Relaxed structures from a DFT study of one Fe atom on free-standing monolayer 1H-WSe2 with O in place of one Se of the upper face

They can include metastable forms and reference structures, such as a clean host or a free molecule. Learned potentials proposed many of the starting structures, and made any amorphous part.

A slab (FeOSe53W27), relaxed in r2SCAN+rVV10:
82
Lattice="14.8463 8.5715 0 -14.8463 8.5715 0 0 0 17" pbc="T T F"
Se -0.012 0.006 6.266
Se 1.655 2.852 6.434
Se -11.55 8.589 6.427
Se -1.643 14.283 6.435
Se 1.632 14.279 6.427
Se -1.669 2.837 6.465
Se -4.97 2.868 6.464
Se 4.952 2.865 6.466
Se -9.899 5.714 6.454
Se -6.604 5.72 6.478
Se -3.306 5.705 6.479
Se -0.004 5.708 6.468
Se 3.299 5.71 6.477
Se 6.602 5.721 6.483
Se 9.9 5.72 6.468
Se -8.252 8.579 6.471
Se -4.951 8.573 6.483
Se -1.654 8.564 6.483
Se 1.647 8.568 6.48
Se 4.946 8.572 6.483
Se 8.252 8.581 6.479
Se 11.554 8.598 6.466
Se -6.597 11.432 6.48
Se -3.296 11.43 6.477
Se -0.006 11.421 6.467
Se 3.29 11.428 6.472
Se 6.59 11.429 6.479
W 1.571 0.906 8.037
W 0 15.328 8.037
W -1.547 0.893 8.074
W -6.609 3.814 8.144
W -3.326 3.785 8.128
W 0.007 3.785 8.117
W 3.29 3.789 8.127
W 6.596 3.811 8.143
W -11.57 6.679 8.093
W -8.265 6.673 8.134
W -4.952 6.666 8.146
W -1.65 6.651 8.143
W 1.645 6.656 8.14
W 4.945 6.665 8.147
W 8.261 6.674 8.144
W -9.92 9.529 8.124
W -6.606 9.526 8.145
W -3.3 9.527 8.147
W -0.003 9.524 8.143
W 3.293 9.528 8.145
W 6.596 9.526 8.146
W 9.904 9.558 8.129
W -4.942 12.389 8.14
W -1.637 12.399 8.127
W 1.633 12.397 8.124
W 4.934 12.391 8.134
W -3.275 15.244 8.118
O -14.806 8.548 9.125
Se -1.609 2.828 9.831
Se 1.615 2.768 9.771
Se -4.958 2.862 9.82
Se 4.935 2.85 9.8
Se -9.934 5.735 9.786
Se -6.615 5.723 9.806
Se -3.3 5.691 9.804
Se 0.002 5.687 9.798
Se 3.29 5.691 9.803
Se 6.604 5.718 9.808
Se 11.591 8.55 9.834
Se -11.636 8.577 9.753
Se -8.277 8.577 9.799
Se -4.953 8.574 9.811
Se -1.651 8.563 9.808
Se 1.645 8.566 9.807
Se 4.944 8.573 9.812
Se 8.267 8.583 9.805
Se -6.596 11.434 9.807
Se -3.284 11.448 9.803
Se -0.002 11.443 9.8
Se 3.279 11.45 9.8
Se 6.581 11.438 9.806
Se -4.924 14.296 9.799
Se -1.59 14.36 9.771
Se 1.6 14.359 9.753
Fe -1.052 0.606 10.734

A slab (FeOSe53W27), relaxed in r2SCAN+rVV10:
82
Lattice="14.8463 8.5715 0 -14.8463 8.5715 0 0 0 17" pbc="T T F"
Se -0.001 17.128 6.562
Se -4.952 2.86 6.743
Se 4.95 2.86 6.742
Se -9.895 5.719 6.716
Se -6.601 5.718 6.739
Se 6.598 5.718 6.739
Se 9.893 5.719 6.716
Se -11.55 8.596 6.713
Se -8.264 8.581 6.742
Se -4.958 8.569 6.74
Se -1.655 8.559 6.738
Se 1.653 8.56 6.738
Se 4.956 8.569 6.74
Se 8.261 8.582 6.742
Se 11.548 8.596 6.714
Se -6.602 11.429 6.735
Se -3.305 11.42 6.718
Se -0.001 11.41 6.709
Se 3.303 11.419 6.718
Se 6.6 11.429 6.735
Se -1.659 14.262 6.663
Se 1.657 14.261 6.663
Se -1.639 2.842 6.804
Se 1.637 2.842 6.804
Se -3.301 5.707 6.754
Se -0.001 5.702 6.766
Se 3.299 5.707 6.754
W -0.001 15.249 8.274
W -6.605 3.814 8.406
W -3.322 3.806 8.417
W 3.32 3.806 8.417
W 6.603 3.814 8.406
W -8.259 6.671 8.397
W -4.955 6.67 8.41
W -1.65 6.67 8.421
W 1.648 6.67 8.421
W 4.953 6.669 8.41
W 8.257 6.672 8.398
W -13.312 9.444 8.384
W 13.312 9.444 8.383
W -9.913 9.533 8.41
W -6.607 9.527 8.405
W -3.302 9.528 8.398
W -0.001 9.523 8.394
W 3.3 9.528 8.398
W 6.605 9.527 8.405
W 9.911 9.533 8.411
W -4.942 12.386 8.388
W -1.645 12.386 8.366
W 1.643 12.385 8.366
W 4.94 12.386 8.388
W -3.279 15.244 8.357
W 3.277 15.244 8.357
W -0.001 3.84 8.466
O 0 16.967 9.382
Se -11.618 8.556 10.045
Se 11.617 8.556 10.044
Se -0.001 11.443 10.041
Se -4.918 14.298 10.044
Se -1.607 14.323 10.005
Se 1.606 14.323 10.005
Se 4.917 14.298 10.044
Se -6.614 5.72 10.07
Se -3.312 5.722 10.081
Se 3.309 5.721 10.081
Se 6.612 5.72 10.07
Se -0.001 5.754 10.11
Se -8.265 8.571 10.07
Se -4.954 8.58 10.069
Se -1.653 8.588 10.07
Se 1.651 8.588 10.07
Se 4.951 8.58 10.069
Se 8.263 8.571 10.071
Se -9.88 11.426 10.08
Se -6.586 11.437 10.064
Se -3.286 11.446 10.05
Se 3.284 11.446 10.05
Se 6.584 11.437 10.065
Se 9.877 11.426 10.081
Se -1.692 2.931 10.198
Se 1.688 2.924 10.193
Fe -0.008 1.412 10.439

A slab (FeOSe53W27), relaxed in r2SCAN+rVV10:
82
Lattice="14.8463 8.5715 0 -14.8463 8.5715 0 0 0 17" pbc="T T F"
Se -0.002 -0.001 6.218
Se -1.662 2.834 6.41
Se 1.662 2.847 6.391
Se 4.961 2.865 6.43
Se -6.597 5.715 6.44
Se -3.301 5.701 6.441
Se -0.003 5.719 6.415
Se 3.301 5.711 6.433
Se -11.55 8.588 6.391
Se -8.251 8.576 6.433
Se -1.658 8.572 6.449
Se 1.65 8.573 6.44
Se -0.011 11.428 6.446
Se 3.286 11.434 6.441
Se 6.594 11.422 6.449
Se 9.892 11.42 6.446
Se 1.622 14.288 6.41
Se 4.951 14.282 6.415
Se 6.607 5.721 6.461
Se 9.917 5.726 6.518
Se -4.945 8.572 6.454
Se 4.951 8.576 6.455
Se 8.25 8.572 6.465
Se 11.551 8.554 6.492
Se -6.589 11.433 6.461
Se -3.298 11.431 6.465
Se -1.664 14.299 6.492
W -1.517 0.904 8.032
W 1.561 0.902 8.003
W 0.024 15.378 8.032
W -6.603 3.815 8.109
W -3.292 3.787 8.102
W 0.006 3.795 8.058
W 3.292 3.79 8.086
W 6.595 3.808 8.119
W -11.558 6.68 8.058
W -8.26 6.669 8.094
W -4.947 6.659 8.111
W -1.647 6.653 8.1
W 1.645 6.656 8.095
W 4.935 6.663 8.113
W 8.234 6.69 8.14
W -9.918 9.528 8.086
W -6.609 9.515 8.113
W -3.298 9.525 8.128
W 0.002 9.518 8.109
W 3.292 9.53 8.111
W 6.599 9.525 8.128
W 9.887 9.536 8.125
W -4.936 12.359 8.14
W -1.645 12.367 8.125
W 1.633 12.399 8.102
W 4.938 12.391 8.1
W 11.559 6.674 8.183
O 0.031 0.019 9.068
Se -1.591 2.802 9.731
Se 1.616 2.779 9.716
Se -11.632 8.583 9.716
Se 1.631 14.365 9.73
Se 4.927 2.845 9.764
Se -4.95 2.875 9.778
Se -9.925 5.735 9.751
Se -6.611 5.721 9.77
Se -3.289 5.692 9.769
Se 0.003 5.681 9.751
Se 3.279 5.688 9.764
Se 6.569 5.714 9.786
Se -8.281 8.568 9.764
Se -4.955 8.56 9.781
Se -1.643 8.553 9.776
Se 1.649 8.558 9.77
Se 4.935 8.572 9.781
Se 8.254 8.587 9.808
Se 11.644 8.734 9.845
Se -6.614 11.404 9.786
Se -3.283 11.427 9.808
Se 0.014 11.419 9.778
Se 3.285 11.45 9.769
Se 6.585 11.444 9.776
Se -1.461 14.29 9.845
Se 9.777 5.645 9.905
Fe 11.576 6.684 10.782

A slab (FeOSe53W27, net moment 2 μB), relaxed in r2SCAN+rVV10:
82
Lattice="14.8463 8.5715 0 -14.8463 8.5715 0 0 0 17" pbc="T T F"
Se 0.002 0.021 6.266
Se 1.669 2.866 6.434
Se -11.536 8.603 6.427
Se -1.629 14.297 6.434
Se 1.647 14.294 6.427
Se -4.955 2.883 6.464
Se -1.655 2.851 6.466
Se 4.967 2.879 6.466
Se -9.884 5.729 6.453
Se -6.589 5.734 6.478
Se -3.291 5.719 6.479
Se 0.011 5.723 6.468
Se 3.314 5.725 6.476
Se 6.617 5.736 6.482
Se 9.915 5.734 6.468
Se -8.238 8.593 6.471
Se -4.936 8.587 6.483
Se -1.639 8.578 6.482
Se 1.662 8.582 6.479
Se 4.961 8.586 6.483
Se 8.268 8.595 6.479
Se 11.57 8.612 6.466
Se -6.582 11.446 6.479
Se -3.281 11.444 6.476
Se 0.01 11.435 6.466
Se 3.305 11.442 6.471
Se 6.605 11.444 6.478
W 1.586 0.921 8.037
W 0.015 15.343 8.036
W -1.532 0.907 8.075
W -6.594 3.829 8.144
W -3.311 3.8 8.129
W 0.021 3.799 8.118
W 3.304 3.803 8.126
W 6.611 3.826 8.142
W -11.555 6.693 8.092
W -8.25 6.688 8.133
W -4.937 6.68 8.146
W -1.635 6.666 8.144
W 1.66 6.671 8.139
W 4.96 6.679 8.146
W 8.275 6.688 8.144
W -9.905 9.544 8.123
W -6.591 9.541 8.144
W -3.285 9.541 8.146
W 0.012 9.538 8.142
W 3.308 9.542 8.144
W 6.612 9.541 8.146
W 9.92 9.573 8.129
W -4.928 12.403 8.139
W -1.622 12.413 8.126
W 1.648 12.411 8.123
W 4.949 12.405 8.133
W -3.26 15.258 8.117
O -14.791 8.562 9.125
Se -1.594 2.843 9.833
Se 1.63 2.782 9.771
Se -4.944 2.877 9.82
Se 4.95 2.864 9.799
Se -9.919 5.749 9.785
Se -6.601 5.738 9.806
Se -3.285 5.706 9.805
Se 0.018 5.701 9.798
Se 3.305 5.705 9.802
Se 6.619 5.733 9.808
Se 9.937 5.739 9.798
Se -11.621 8.591 9.753
Se -8.262 8.592 9.799
Se -4.938 8.588 9.811
Se -1.636 8.578 9.808
Se 1.66 8.58 9.807
Se 4.959 8.588 9.811
Se 8.282 8.597 9.805
Se 11.607 8.564 9.833
Se -6.581 11.448 9.807
Se -3.269 11.462 9.802
Se 0.013 11.458 9.799
Se 3.294 11.464 9.799
Se 6.596 11.452 9.806
Se -1.575 14.374 9.771
Se 1.615 14.373 9.753
Fe -1.037 0.621 10.734

A slab (FeOSe53W27), relaxed in r2SCAN+rVV10:
82
Lattice="14.8463 8.5715 0 -14.8463 8.5715 0 0 0 17" pbc="T T F"
Fe -0.001 15.197 6.248
Se -0.001 0.18 6.992
Se -1.774 14.199 7.228
Se 1.772 14.199 7.228
Se -11.535 8.6 7.321
Se 11.533 8.6 7.321
Se -4.962 2.87 7.396
Se -1.677 2.872 7.353
Se 1.675 2.872 7.353
Se 4.96 2.87 7.396
Se -9.863 5.711 7.376
Se -6.592 5.716 7.417
Se -3.304 5.715 7.412
Se -0.001 5.721 7.39
Se 3.302 5.715 7.412
Se 6.59 5.716 7.417
Se 9.861 5.712 7.376
Se -8.242 8.576 7.405
Se -4.953 8.565 7.423
Se -1.657 8.56 7.413
Se 1.655 8.56 7.413
Se 4.951 8.565 7.423
Se 8.24 8.576 7.405
Se -6.601 11.425 7.413
Se -3.311 11.402 7.396
Se -0.001 11.399 7.363
Se 3.308 11.402 7.396
Se 6.599 11.425 7.413
W -0.001 15.358 8.837
W -13.28 9.465 8.926
W 13.278 9.466 8.926
W -0.001 3.786 9.018
W -11.546 6.7 8.99
W 11.545 6.701 8.99
W -9.92 9.53 9.042
W 9.918 9.53 9.042
W -1.628 12.37 9.026
W 1.625 12.37 9.026
W -6.6 3.81 9.078
W -3.298 3.794 9.059
W 3.296 3.794 9.059
W 6.598 3.81 9.079
W -8.253 6.67 9.069
W -4.947 6.661 9.089
W -1.647 6.652 9.075
W 1.645 6.652 9.075
W 4.944 6.661 9.089
W 8.251 6.67 9.069
W -6.604 9.524 9.083
W -3.3 9.521 9.082
W -0.001 9.522 9.064
W 3.298 9.521 9.081
W 6.602 9.524 9.083
W -4.941 12.389 9.06
W 4.939 12.389 9.06
O -0.002 17.12 9.896
Se -1.568 14.385 10.584
Se 1.567 14.385 10.585
Se -1.608 2.756 10.666
Se 1.606 2.756 10.666
Se -6.61 5.715 10.746
Se -3.288 5.686 10.743
Se -0.001 5.666 10.723
Se 3.286 5.686 10.743
Se 6.608 5.715 10.746
Se 9.943 5.74 10.705
Se -11.652 8.578 10.655
Se -8.283 8.578 10.731
Se -1.644 8.565 10.739
Se 1.641 8.565 10.739
Se 8.281 8.578 10.731
Se 11.649 8.578 10.654
Se -9.913 11.414 10.73
Se -6.587 11.439 10.739
Se -0.001 11.449 10.711
Se 6.585 11.439 10.739
Se 9.911 11.414 10.73
Se -3.275 11.458 10.722
Se 3.273 11.458 10.722
Se 4.902 14.311 10.705
Se -4.951 8.572 10.751
Se 4.948 8.573 10.752

A slab (FeOSe53W27, net moment 2 μB), relaxed in r2SCAN+rVV10:
82
Lattice="14.8463 8.5715 0 -14.8463 8.5715 0 0 0 17" pbc="T T F"
Fe 0.003 2.011 5.894
Se 14.845 8.569 7.463
Se -1.658 2.845 7.703
Se 1.656 2.846 7.703
Se -0.001 5.721 7.739
Se -11.549 8.581 7.705
Se 11.546 8.581 7.705
Se -4.95 14.281 7.749
Se -1.631 14.273 7.721
Se 1.629 14.273 7.722
Se 4.948 14.281 7.749
Se -4.961 2.864 7.755
Se 4.959 2.864 7.755
Se -6.602 5.717 7.773
Se -3.308 5.713 7.766
Se 3.305 5.713 7.766
Se 6.6 5.717 7.773
Se -8.253 8.575 7.766
Se -4.951 8.572 7.78
Se -1.654 8.568 7.776
Se 1.651 8.568 7.776
Se 4.949 8.572 7.78
Se 8.25 8.575 7.766
Se -6.595 11.427 7.773
Se -3.295 11.426 7.77
Se -0.001 11.416 7.762
Se 3.293 11.426 7.769
Se 6.593 11.427 7.773
W -13.295 9.46 9.303
W 13.293 9.46 9.303
W -0.001 15.342 9.332
W -3.301 3.792 9.421
W -0.002 3.791 9.381
W 3.3 3.793 9.421
W -1.648 6.65 9.428
W 1.646 6.649 9.428
W -8.263 6.669 9.429
W -4.95 6.663 9.441
W 4.948 6.663 9.441
W 8.261 6.669 9.428
W -9.927 9.529 9.411
W -6.607 9.524 9.44
W -3.299 9.526 9.442
W -0.001 9.521 9.438
W 3.297 9.526 9.442
W 6.604 9.524 9.44
W 9.924 9.529 9.411
W -8.247 12.38 9.435
W -4.941 12.388 9.431
W -1.636 12.394 9.421
W 1.634 12.393 9.421
W 4.938 12.388 9.431
W 8.244 12.38 9.435
W -3.274 15.249 9.382
W 3.272 15.249 9.382
O -0.002 17.139 10.331
Se -1.608 2.763 11.031
Se 1.606 2.764 11.03
Se -11.653 8.582 11.033
Se 11.65 8.582 11.033
Se -1.596 14.361 11.046
Se 1.594 14.361 11.046
Se 4.934 2.848 11.091
Se -9.938 5.736 11.078
Se -6.611 5.716 11.1
Se -3.292 5.687 11.096
Se -0.001 5.669 11.08
Se 3.29 5.687 11.096
Se 6.609 5.716 11.099
Se 9.936 5.736 11.078
Se -8.284 8.576 11.091
Se -4.953 8.571 11.106
Se -1.649 8.557 11.1
Se 1.646 8.557 11.1
Se 4.951 8.571 11.106
Se 8.281 8.576 11.091
Se -6.594 11.434 11.101
Se -3.284 11.448 11.098
Se -0.001 11.441 11.095
Se 3.282 11.448 11.098
Se 6.591 11.434 11.101
Se 9.91 11.419 11.09

A slab (FeOSe53W27), relaxed in r2SCAN+rVV10:
82
Lattice="14.8463 8.5715 0 -14.8463 8.5715 0 0 0 17" pbc="T T F"
Se -1.899 3.386 6.543
Se 0.164 16.85 6.633
Se 1.763 2.825 6.852
Se 0.011 5.905 6.927
Se 3.311 5.741 7.035
Se -3.384 5.87 7.038
Se -11.447 8.504 6.952
Se 11.562 8.536 7.025
Se -9.864 11.422 7.049
Se 9.828 11.427 7.017
Se -1.671 14.21 7.043
Se 1.68 14.18 7.03
Fe -0.407 1.902 7.109
Se -6.615 5.729 7.095
Se 6.604 5.712 7.09
Se -8.23 8.567 7.094
Se -4.975 8.615 7.116
Se -1.673 8.64 7.086
Se 1.664 8.618 7.085
Se 4.954 8.572 7.093
Se 8.248 8.557 7.08
Se -6.599 11.43 7.109
Se -3.313 11.43 7.114
Se -0.003 11.415 7.096
Se 3.31 11.41 7.098
Se 6.583 11.416 7.089
Se -4.958 14.263 7.086
Se 4.975 14.25 7.071
W -0.02 3.953 8.448
W -13.212 9.347 8.486
W -3.363 3.879 8.597
W 13.336 9.244 8.635
W 0.019 15.233 8.606
W 3.283 3.797 8.655
W -1.651 6.699 8.692
W 1.642 6.678 8.701
W 4.94 6.658 8.742
W -9.927 9.508 8.711
W 9.937 9.528 8.696
W 8.237 12.377 8.738
W -3.288 15.22 8.726
W 3.298 15.224 8.687
W 6.587 3.806 8.754
W -8.264 6.663 8.759
W -4.98 6.707 8.769
W 8.257 6.661 8.756
W -6.618 9.538 8.785
W -3.317 9.542 8.785
W -0.001 9.531 8.763
W 3.311 9.522 8.769
W 6.606 9.516 8.755
W -4.956 12.383 8.779
W -1.643 12.373 8.765
W 1.652 12.356 8.759
W 4.947 12.371 8.763
O 0.059 17.022 9.585
Se -1.612 2.779 10.068
Se 1.517 2.757 10.131
Se -4.895 2.869 10.346
Se -0.019 5.675 10.329
Se -11.661 8.574 10.326
Se 4.876 2.849 10.37
Se -6.614 5.705 10.425
Se -3.286 5.692 10.357
Se 3.26 5.661 10.361
Se 6.588 5.714 10.416
Se 9.916 5.728 10.424
Se 1.65 8.545 10.413
Se -8.303 8.577 10.419
Se -1.651 8.555 10.415
Se 4.96 8.55 10.425
Se 8.298 8.588 10.394
Se 11.599 8.564 10.404
Se -6.624 11.443 10.445
Se -3.296 11.448 10.45
Se 0.003 11.426 10.438
Se 3.3 11.426 10.439
Se 6.609 11.421 10.423
Se -1.585 14.341 10.373
Se 1.613 14.332 10.359
Se 4.913 14.295 10.407
Se -4.968 8.585 10.457

A slab (FeOSe53W27), relaxed in r2SCAN+rVV10:
82
Lattice="14.8463 8.5715 0 -14.8463 8.5715 0 0 0 17" pbc="T T F"
Se -11.447 8.535 6.698
Se 4.984 2.876 6.768
Se 1.685 2.986 6.755
Se -6.574 5.697 6.826
Se 6.601 5.736 6.779
Se 3.317 5.758 6.812
Se -8.193 8.55 6.775
Se -4.912 8.536 6.811
Se 11.501 8.545 6.776
Se -1.627 8.551 6.84
Se 1.653 8.586 6.832
Se 4.94 8.611 6.813
Se 8.235 8.587 6.813
Se -6.576 11.411 6.777
Se -3.286 11.405 6.798
Se 0.013 11.439 6.838
Se 6.6 11.449 6.826
Se 3.282 11.465 6.839
Se -4.962 14.269 6.791
Se -1.653 14.283 6.826
Se 4.939 14.289 6.831
Se 0.045 0.056 6.91
Se -4.921 2.853 6.853
Se -3.265 5.663 6.859
Se 0.006 5.704 6.86
Se 1.591 14.333 6.854
Se -1.605 2.772 6.964
W 1.89 1.12 8.366
W -9.838 9.523 8.422
W -8.219 12.392 8.436
W -3.286 3.773 8.543
W 3.346 3.833 8.451
W -4.927 6.646 8.498
W -11.56 6.716 8.478
W -8.23 6.671 8.472
W -1.634 6.654 8.523
W 1.661 6.686 8.503
W 4.971 6.698 8.466
W 8.238 6.662 8.459
W 11.502 6.656 8.475
W -6.571 9.51 8.455
W -3.288 9.512 8.482
W 0.011 9.531 8.503
W 6.588 9.542 8.483
W 9.886 9.497 8.496
W 3.296 9.55 8.496
W -4.945 12.359 8.454
W -1.669 12.364 8.484
W 1.64 12.425 8.512
W 4.948 12.393 8.497
W 8.254 12.374 8.502
W -0.09 15.263 8.531
W 0.09 3.839 8.573
W 13.053 9.342 8.577
O -0.503 16.776 9.825
Fe 0.222 1.254 9.886
Se -9.904 5.745 10.138
Se 3.347 5.738 10.134
Se 6.606 5.71 10.124
Se -11.497 8.623 10.111
Se -8.223 8.579 10.123
Se -4.94 8.565 10.144
Se 8.215 8.556 10.142
Se -9.839 11.428 10.095
Se -6.592 11.419 10.114
Se -3.315 11.413 10.144
Se -4.982 14.251 10.127
Se -1.633 2.814 10.25
Se -6.596 5.715 10.156
Se -3.29 5.699 10.186
Se 0.027 5.756 10.204
Se 11.425 8.483 10.234
Se -1.645 8.58 10.166
Se 1.663 8.591 10.17
Se 4.95 8.589 10.15
Se -0.007 11.446 10.162
Se 6.594 11.437 10.163
Se 9.884 11.402 10.178
Se 3.293 11.461 10.168
Se -1.716 14.244 10.162
Se 1.61 14.375 10.165
Se 1.776 2.994 10.302

A slab (FeOSe53W27), relaxed in r2SCAN+rVV10:
82
Lattice="14.8463 8.5715 0 -14.8463 8.5715 0 0 0 17" pbc="T T F"
Se 1.897 3.388 6.541
Se -0.162 16.846 6.636
Se -1.761 2.821 6.854
Se -0.01 5.903 6.929
Se -3.31 5.738 7.037
Se 3.385 5.868 7.04
Se -11.562 8.534 7.028
Se 11.447 8.501 6.953
Se -9.827 11.425 7.019
Se -1.68 14.177 7.031
Se 1.672 14.208 7.045
Fe 0.41 1.898 7.108
Se -6.602 5.709 7.092
Se 6.617 5.727 7.096
Se -8.246 8.555 7.082
Se -4.953 8.569 7.094
Se -1.662 8.615 7.087
Se 1.674 8.638 7.088
Se 4.976 8.613 7.117
Se 8.231 8.565 7.095
Se -6.582 11.414 7.091
Se -3.309 11.407 7.1
Se 0.004 11.413 7.098
Se 3.314 11.427 7.116
Se 6.6 11.427 7.111
Se 9.865 11.419 7.05
Se -4.974 14.247 7.073
Se 4.96 14.261 7.088
W 0.024 3.95 8.449
W 13.212 9.343 8.487
W 3.363 3.876 8.597
W -13.335 9.24 8.639
W -0.019 15.229 8.609
W -3.281 3.795 8.656
W -4.939 6.655 8.743
W -1.641 6.676 8.703
W 1.652 6.697 8.693
W -9.936 9.526 8.698
W 9.928 9.505 8.712
W -8.236 12.374 8.74
W -3.297 15.221 8.689
W 3.29 15.218 8.728
W -6.585 3.803 8.756
W -8.256 6.658 8.757
W 4.982 6.704 8.771
W 8.265 6.661 8.761
W -6.604 9.514 8.757
W -3.31 9.519 8.77
W 0.002 9.528 8.765
W 3.318 9.54 8.786
W 6.619 9.535 8.787
W -4.946 12.368 8.765
W -1.651 12.353 8.761
W 1.644 12.37 8.767
W 4.957 12.381 8.781
O -0.059 17.019 9.587
Se -1.515 2.754 10.131
Se 1.614 2.776 10.07
Se 4.895 2.867 10.346
Se 0.02 5.672 10.33
Se 11.662 8.571 10.328
Se -4.875 2.846 10.371
Se -9.915 5.726 10.426
Se -6.587 5.711 10.418
Se -3.259 5.658 10.363
Se 3.287 5.689 10.358
Se 6.615 5.702 10.427
Se -4.958 8.548 10.426
Se -1.649 8.542 10.414
Se -11.597 8.562 10.406
Se -8.297 8.585 10.396
Se 1.653 8.552 10.417
Se 8.304 8.574 10.421
Se -6.608 11.418 10.425
Se -3.299 11.423 10.441
Se -0.002 11.423 10.44
Se 6.626 11.441 10.447
Se -4.912 14.292 10.409
Se -1.612 14.329 10.362
Se 1.586 14.339 10.375
Se 4.969 8.582 10.459
Se 3.297 11.445 10.452

A slab (FeOSe53W27), relaxed in r2SCAN+rVV10:
82
Lattice="14.8463 8.5715 0 -14.8463 8.5715 0 0 0 17" pbc="T T F"
Se -0.006 16.818 5.542
Fe 0 0.164 7.723
Se -1.602 2.803 8.106
Se 1.6 2.801 8.106
Se -4.934 2.867 8.107
Se 4.931 2.867 8.108
Se -9.922 5.741 8.102
Se -6.603 5.732 8.106
Se -3.289 5.707 8.113
Se -0.001 5.706 8.12
Se 3.287 5.707 8.113
Se 6.601 5.732 8.106
Se 9.92 5.741 8.101
Se -11.659 8.597 8.111
Se -8.283 8.592 8.106
Se -4.951 8.588 8.111
Se -1.649 8.584 8.113
Se 1.648 8.584 8.113
Se 4.949 8.588 8.111
Se 8.28 8.592 8.106
Se 11.655 8.596 8.11
Se -6.6 11.446 8.105
Se 6.597 11.447 8.106
Se -3.283 11.463 8.108
Se -0.001 11.453 8.107
Se 3.281 11.463 8.109
Se -1.601 14.355 8.087
Se 1.599 14.355 8.088
W -0.001 15.445 9.712
W -1.479 0.898 9.776
W 1.476 0.9 9.778
W -6.594 3.824 9.769
W -3.273 3.789 9.775
W -0.001 3.783 9.787
W 3.271 3.789 9.776
W 6.592 3.824 9.769
W -11.594 6.695 9.762
W -8.266 6.685 9.766
W -4.947 6.674 9.771
W -1.649 6.672 9.777
W 1.647 6.672 9.777
W 4.945 6.674 9.771
W 8.264 6.685 9.766
W 11.592 6.695 9.761
W -9.951 9.538 9.769
W -6.615 9.539 9.768
W -3.297 9.549 9.773
W -0.001 9.544 9.777
W 3.295 9.55 9.773
W 6.613 9.54 9.768
W 9.949 9.538 9.769
W -4.941 12.406 9.767
W -1.628 12.432 9.77
W 1.626 12.433 9.771
W 4.939 12.406 9.767
O -0.002 0.014 10.876
Se -4.934 2.862 11.432
Se 4.933 2.863 11.432
Se -9.926 5.743 11.425
Se -6.607 5.732 11.432
Se -3.295 5.706 11.436
Se -0.001 5.713 11.44
Se 3.294 5.706 11.436
Se 6.605 5.732 11.432
Se 9.924 5.743 11.425
Se -11.64 8.586 11.44
Se -8.282 8.592 11.428
Se -4.955 8.589 11.43
Se -1.653 8.588 11.439
Se 1.651 8.588 11.44
Se 4.953 8.589 11.43
Se 8.28 8.592 11.428
Se 11.638 8.585 11.439
Se -6.599 11.447 11.431
Se 6.597 11.447 11.431
Se -3.285 11.469 11.432
Se -0.001 11.463 11.437
Se 3.283 11.469 11.432
Se -1.583 14.384 11.42
Se 1.581 14.385 11.421
Se -1.617 2.797 11.457
Se 1.616 2.798 11.458

A slab (FeOSe53W27, net moment 2 μB), relaxed in r2SCAN+rVV10:
82
Lattice="14.8463 8.5715 0 -14.8463 8.5715 0 0 0 17" pbc="T T F"
Se -14.671 8.608 6.647
Se -3.245 5.826 6.83
Se 7.985 8.438 6.799
Se 11.253 8.445 6.799
Se -11.359 8.522 6.768
Se -1.536 2.895 6.874
Se 1.758 2.857 6.853
Se 6.523 5.638 6.9
Se -9.818 5.671 6.878
Se -6.52 5.664 6.913
Se 3.29 5.71 6.897
Se 0.038 5.768 6.877
Se -8.155 8.53 6.889
Se -4.9 8.584 6.923
Se -1.618 8.622 6.92
Se 1.634 8.603 6.911
Se 4.858 8.553 6.916
Se -9.852 11.392 6.877
Se -6.578 11.397 6.9
Se 3.306 11.442 6.898
Se 6.625 11.392 6.914
Se -3.265 11.467 6.92
Se 0.009 11.48 6.905
Se -5.03 14.236 6.913
Se 1.675 14.301 6.869
Se -1.631 14.376 6.886
Se 10.001 11.326 6.992
Fe -0.701 1.2 8.406
W -13.004 9.398 8.414
W 3.352 3.783 8.543
W 0.09 3.87 8.528
W 11.489 6.632 8.547
W -11.469 6.677 8.504
W -9.828 9.477 8.535
W 11.877 10.107 8.539
W 0.069 15.418 8.468
W -3.171 4.081 8.573
W -8.179 6.631 8.559
W 4.905 6.634 8.58
W 8.116 6.612 8.575
W -4.884 6.666 8.583
W -1.613 6.702 8.579
W 1.657 6.686 8.573
W 9.498 9.21 8.567
W -6.559 9.51 8.577
W 3.259 9.55 8.582
W 6.511 9.472 8.582
W -3.262 9.561 8.587
W 0.013 9.579 8.582
W -8.245 12.322 8.569
W 8.287 12.334 8.577
W -4.958 12.359 8.578
W 1.667 12.42 8.557
W 4.973 12.361 8.564
W -1.613 12.47 8.566
O -14.532 8.603 9.474
Se 1.711 2.743 10.145
Se 10.005 11.321 10.149
Se -1.492 2.805 10.2
Se -9.864 5.706 10.207
Se -6.541 5.669 10.234
Se 0.043 5.718 10.243
Se 3.278 5.671 10.238
Se 9.839 5.681 10.221
Se -11.478 8.534 10.206
Se -8.2 8.532 10.228
Se -4.91 8.585 10.246
Se -1.613 8.616 10.25
Se 4.858 8.55 10.25
Se -9.882 11.368 10.223
Se 6.615 11.405 10.236
Se -3.255 11.487 10.239
Se 0.018 11.507 10.237
Se 3.298 11.47 10.241
Se 1.654 14.396 10.164
Se -1.579 14.459 10.18
Se 6.525 5.629 10.253
Se -3.239 5.813 10.331
Se 11.3 8.453 10.286
Se 1.634 8.594 10.251
Se -6.587 11.4 10.252
Se 8.001 8.439 10.353
